{"compound": "Pd2PtAg", "space_group": "P4/mmm", "method": "PET-OMAD-S (machine-learned potential)", "elastic constant C44 [GPa]": 94.10, "Poisson's ratio (Hill average)": 0.362, "longitudinal speed of sound in a polycrystal [km/s]": 4.285, "transverse speed of sound in a polycrystal [km/s]": 1.995, "elastic Debye temperature [K]": 270.8}
{"compound": "Ga3Al2BAs6", "space_group": "P3m1", "method": "PET-OMAD-S (machine-learned potential)", "elastic constant C44 [GPa]": 35.17, "Poisson's ratio (Hill average)": 0.267, "Vickers hardness (empirical estimate) [GPa]": 6.001, "longitudinal speed of sound in a polycrystal [km/s]": 5.151, "transverse speed of sound in a polycrystal [km/s]": 2.904, "elastic Debye temperature [K]": 347.3}
{"compound": "LuLiSTe", "space_group": "R-3m", "method": "PET-OMat-S (machine-learned potential)", "elastic constant C44 [GPa]": 25.28, "Poisson's ratio (Hill average)": 0.336, "longitudinal speed of sound in a polycrystal [km/s]": 3.472, "transverse speed of sound in a polycrystal [km/s]": 1.726, "elastic Debye temperature [K]": 199.5}
{"compound": "InWZr2", "space_group": "P4/mmm", "method": "PET-OMat-S (machine-learned potential)", "elastic constant C44 [GPa]": 57.60, "Poisson's ratio (Hill average)": 0.308, "longitudinal speed of sound in a polycrystal [km/s]": 4.349, "transverse speed of sound in a polycrystal [km/s]": 2.290, "elastic Debye temperature [K]": 277.4}
{"compound": "WZnRa2O6", "space_group": "Fm-3m", "method": "HISS", "elastic constant C44 [GPa]": 98.32, "Poisson's ratio (Hill average)": 0.344, "longitudinal speed of sound in a polycrystal [km/s]": 4.664, "transverse speed of sound in a polycrystal [km/s]": 2.275, "elastic Debye temperature [K]": 317.2}
{"compound": "GaKH", "space_group": "R-3m", "method": "DFT (PBEsol)", "elastic constant C44 [GPa]": 10.06, "Poisson's ratio (Hill average)": 0.216, "longitudinal speed of sound in a polycrystal [km/s]": 3.743, "transverse speed of sound in a polycrystal [km/s]": 2.253, "elastic Debye temperature [K]": 268.4}
{"compound": "VHfWC3", "space_group": "P-3m1", "method": "PET-OMAD-S (machine-learned potential)", "elastic constant C44 [GPa]": 198.4, "Poisson's ratio (Hill average)": 0.261, "longitudinal speed of sound in a polycrystal [km/s]": 6.516, "transverse speed of sound in a polycrystal [km/s]": 3.706, "elastic Debye temperature [K]": 563.1}
{"compound": "TaTiRu6", "space_group": "P4/mmm", "method": "PET-OMAD-S (machine-learned potential)", "elastic constant C44 [GPa]": 142.6, "Poisson's ratio (Hill average)": 0.322, "longitudinal speed of sound in a polycrystal [km/s]": 5.777, "transverse speed of sound in a polycrystal [km/s]": 2.959, "elastic Debye temperature [K]": 409.2}
{"compound": "CaPd2P4", "space_group": "I4/mmm", "method": "PET-OMat-S (machine-learned potential)", "elastic constant C44 [GPa]": 23.51, "Poisson's ratio (Hill average)": 0.340}
{"compound": "PtLaBN", "space_group": "P4/nmm", "method": "MACE-MPA-0 (machine-learned potential)", "elastic constant C44 [GPa]": 57.27, "Poisson's ratio (Hill average)": 0.301, "longitudinal speed of sound in a polycrystal [km/s]": 4.728, "transverse speed of sound in a polycrystal [km/s]": 2.520, "elastic Debye temperature [K]": 342.3}
{"compound": "Ni3RuLu2", "space_group": "R-3m", "method": "PET-OMat-S (machine-learned potential)", "elastic constant C44 [GPa]": 47.55, "Poisson's ratio (Hill average)": 0.331, "longitudinal speed of sound in a polycrystal [km/s]": 4.305, "transverse speed of sound in a polycrystal [km/s]": 2.165, "elastic Debye temperature [K]": 291.4}
{"compound": "AlCsSi", "space_group": "P-6m2", "method": "PET-MAD-S 1.6 (machine-learned potential)", "elastic constant C44 [GPa]": 13.99, "Poisson's ratio (Hill average)": 0.215, "longitudinal speed of sound in a polycrystal [km/s]": 4.537, "transverse speed of sound in a polycrystal [km/s]": 2.732, "elastic Debye temperature [K]": 282.2}
{"compound": "Ca3ZnO4", "space_group": "I4/mmm", "method": "rigid-ion Morse (force field)", "elastic constant C44 [GPa]": 57.77, "Poisson's ratio (Hill average)": 0.262, "longitudinal speed of sound in a polycrystal [km/s]": 7.378, "transverse speed of sound in a polycrystal [km/s]": 4.188, "elastic Debye temperature [K]": 594.7}
{"compound": "ZnCsAs", "space_group": "P63/mmc", "method": "PET-OMat-S (machine-learned potential)", "elastic constant C44 [GPa]": 9.87, "Poisson's ratio (Hill average)": 0.238, "longitudinal speed of sound in a polycrystal [km/s]": 3.174, "transverse speed of sound in a polycrystal [km/s]": 1.861, "elastic Debye temperature [K]": 193.2}
{"compound": "Al5GaSb3As3", "space_group": "P3m1", "method": "DFT (PBEsol)", "elastic constant C44 [GPa]": 25.85, "Poisson's ratio (Hill average)": 0.278, "Vickers hardness (empirical estimate) [GPa]": 4.699, "longitudinal speed of sound in a polycrystal [km/s]": 4.882, "transverse speed of sound in a polycrystal [km/s]": 2.708, "elastic Debye temperature [K]": 303.5}
{"compound": "ZnLa2Ge", "space_group": "Fm-3m", "method": "DFT (PBEsol)", "elastic constant C44 [GPa]": 36.01, "Drude plasma energy (mean over directions) [eV]": 3.797, "resistivity times mean free path, ρλ (mean over directions) [10⁻¹⁶ Ω m²]": 17.95, "Poisson's ratio (Hill average)": 0.314, "longitudinal speed of sound in a polycrystal [km/s]": 3.728, "transverse speed of sound in a polycrystal [km/s]": 1.943}
{"compound": "Cd5Ba", "space_group": "P6/mmm", "method": "DFT (PBEsol)", "elastic constant C44 [GPa]": 25.37, "Drude plasma energy (mean over directions) [eV]": 5.048, "Drude plasma energy (in the basal plane) [eV]": 4.715, "Drude plasma energy (along c) [eV]": 5.655, "resistivity times mean free path, ρλ (mean over directions) [10⁻¹⁶ Ω m²]": 15.76, "resistivity times mean free path, ρλ (in the basal plane) [10⁻¹⁶ Ω m²]": 17.52}
{"compound": "ScRuNiAl", "space_group": "F-43m", "method": "DFT (PBEsol)", "elastic constant C44 [GPa]": 85.26, "Poisson's ratio (Hill average)": 0.285, "longitudinal speed of sound in a polycrystal [km/s]": 6.319, "transverse speed of sound in a polycrystal [km/s]": 3.463, "elastic Debye temperature [K]": 477.9}
{"compound": "Ca3NF3", "space_group": "Pm-3m", "method": "DFT (LDA)", "elastic constant C44 [GPa]": 48.39, "Poisson's ratio (Hill average)": 0.228, "longitudinal speed of sound in a polycrystal [km/s]": 7.474, "transverse speed of sound in a polycrystal [km/s]": 4.436, "elastic Debye temperature [K]": 597.2}
{"compound": "Ba2CuAg", "space_group": "R3m", "method": "PET-OMat-S (machine-learned potential)", "elastic constant C44 [GPa]": 3.71, "Poisson's ratio (Hill average)": 0.222, "longitudinal speed of sound in a polycrystal [km/s]": 2.035, "transverse speed of sound in a polycrystal [km/s]": 1.216, "elastic Debye temperature [K]": 116.6}
{"compound": "chalcopyrite GaLiSe2", "method": "SevenNet-l3i5+D3(BJ) (machine-learned potential)", "elastic constant C44 [GPa]": 23.02, "highest zone-centre vibration of the computed cell [cm⁻¹]": 354.1, "Poisson's ratio (Hill average)": 0.326, "longitudinal speed of sound in a polycrystal [km/s]": 3.712, "transverse speed of sound in a polycrystal [km/s]": 1.888, "elastic Debye temperature [K]": 222.3}
{"compound": "Ga2In3B2P7", "space_group": "R3m", "method": "PET-OMat-S (machine-learned potential)", "elastic constant C44 [GPa]": 40.85, "Poisson's ratio (Hill average)": 0.276, "Vickers hardness (empirical estimate) [GPa]": 5.866, "longitudinal speed of sound in a polycrystal [km/s]": 5.472, "transverse speed of sound in a polycrystal [km/s]": 3.042, "elastic Debye temperature [K]": 369.1}
{"compound": "Ga5P3AsSb", "space_group": "R3m", "method": "MACE-MPA-0 (machine-learned potential)", "elastic constant C44 [GPa]": 32.16, "Poisson's ratio (Hill average)": 0.282, "Vickers hardness (empirical estimate) [GPa]": 5.257, "longitudinal speed of sound in a polycrystal [km/s]": 4.994, "transverse speed of sound in a polycrystal [km/s]": 2.750, "elastic Debye temperature [K]": 320.8}
{"compound": "CdHg5Se3Te3", "space_group": "P3m1", "method": "Stillinger-Weber (force field)", "elastic constant C44 [GPa]": 15.46, "Poisson's ratio (Hill average)": 0.336, "longitudinal speed of sound in a polycrystal [km/s]": 2.984, "transverse speed of sound in a polycrystal [km/s]": 1.483, "elastic Debye temperature [K]": 157.9}
{"compound": "NiAuYGe2", "space_group": "I-4m2", "method": "PET-OMat-S (machine-learned potential)", "elastic constant C44 [GPa]": 39.39, "Poisson's ratio (Hill average)": 0.363, "longitudinal speed of sound in a polycrystal [km/s]": 4.030, "transverse speed of sound in a polycrystal [km/s]": 1.870, "elastic Debye temperature [K]": 238.8}
{"compound": "TiLiNO", "space_group": "P-6m2", "method": "PET-MAD-S 1.6 (machine-learned potential)", "elastic constant C44 [GPa]": 117.0, "Poisson's ratio (Hill average)": 0.318}
{"compound": "Ta3NaRb2O9", "space_group": "P-3m1", "method": "MACE-MPA-0 (machine-learned potential)", "elastic constant C44 [GPa]": 127.0, "Poisson's ratio (Hill average)": 0.238, "longitudinal speed of sound in a polycrystal [km/s]": 6.699, "transverse speed of sound in a polycrystal [km/s]": 3.926, "elastic Debye temperature [K]": 548.0}
{"compound": "Al2PAs", "space_group": "R-3m", "method": "GFN1-xTB (tight binding)", "elastic constant C44 [GPa]": 19.04, "Poisson's ratio (Hill average)": 0.311, "Vickers hardness (empirical estimate) [GPa]": 3.468, "longitudinal speed of sound in a polycrystal [km/s]": 5.388, "transverse speed of sound in a polycrystal [km/s]": 2.821, "elastic Debye temperature [K]": 330.4}
{"compound": "Ag2KFrTe2", "space_group": "P-3m1", "method": "PET-MAD-S 1.6 (machine-learned potential)", "elastic constant C44 [GPa]": 10.73, "Poisson's ratio (Hill average)": 0.262, "longitudinal speed of sound in a polycrystal [km/s]": 2.700, "transverse speed of sound in a polycrystal [km/s]": 1.534, "elastic Debye temperature [K]": 154.2}
{"compound": "CsRbPtH2", "space_group": "R3m", "method": "MACE-MPA-0+D3(BJ) (machine-learned potential)", "elastic constant C44 [GPa]": 3.71, "Poisson's ratio (Hill average)": 0.367, "longitudinal speed of sound in a polycrystal [km/s]": 2.072, "transverse speed of sound in a polycrystal [km/s]": 0.949, "elastic Debye temperature [K]": 103.6}
{"compound": "CuGa3As2Te2", "space_group": "P-4m2", "method": "PET-OMat-S (machine-learned potential)", "elastic constant C44 [GPa]": 39.89, "Poisson's ratio (Hill average)": 0.262, "longitudinal speed of sound in a polycrystal [km/s]": 4.125, "transverse speed of sound in a polycrystal [km/s]": 2.344, "elastic Debye temperature [K]": 262.1}
{"compound": "Al3In4N6As", "space_group": "R3m", "method": "PET-OMAD-S (machine-learned potential)", "elastic constant C44 [GPa]": 40.62, "Poisson's ratio (Hill average)": 0.338, "Vickers hardness (empirical estimate) [GPa]": 7.039, "longitudinal speed of sound in a polycrystal [km/s]": 5.834, "transverse speed of sound in a polycrystal [km/s]": 2.888, "elastic Debye temperature [K]": 392.7}